r2SCAN run on potassium trithiostannate (P1̄) finished: bulk modulus K = 17 GPa
PBEsol run on Re₂YSiC (Pnma) finished: bulk modulus K = 218 GPa
r2SCAN run on Ti3MoC4 (R-3m) finished: bulk modulus K = 286 GPa
r2SCAN run on Ba8Pt3P (R-3m) finished: bulk modulus K = 15 GPa
PBEsol run on zircon-type thulium vanadate finished: bulk modulus K = 149 GPa
r2SCAN run on V₅ScGe₅ (C2/m) finished: bulk modulus K = 120 GPa
r2SCAN run on In₅P₃S₃ (Cm) finished: bulk modulus K = 42 GPa
r2SCAN run on Sn₃GaBa₂ (Cm) finished: bulk modulus K = 38 GPa